Simulation summary

Ni2IrPd (R-3m)
functional: r2SCAN
unscreened Drude plasma frequency ħω_p: 5.60 eV
minimum unscreened plasma energy over polarizations: 4.33 eV
LSPR quality factor −ε′/ε″ (λ = 633 nm): 0.77
opaque-surface solar absorptance α_sol: 24 %
T_lum (film thickness 10 nm): 18 %
width of the hyperbolic region: 0.00 eV

Rb2Na(CO3)2 (R-3m)
functional: r2SCAN
unscreened Drude plasma frequency ħω_p: 0.77 eV
minimum unscreened plasma energy over polarizations: 0.41 eV
position of the lowest plasmon resonance: 0.48 eV
interband threshold energy Eib: 1.32 eV
width of the transparent window on the high-energy side of the plasmon: 0.84 eV
opaque-surface solar absorptance α_sol: 92 %

Ni6InSi (P4/mmm)
functional: r2SCAN
maximum sphere-projected spin moment: 0.45 μ_B

Ba2GaSn3 (Cm)
functional: r2SCAN
ρλ product along the least favorable axis: 37.2 ×10⁻¹⁶ Ω m²